Within DD-r2SCANH with spin-orbit coupling, TcSeS [F-43m, no. 216] is found to have a calculated band gap E<sub>g</sub> of 0.42 eV.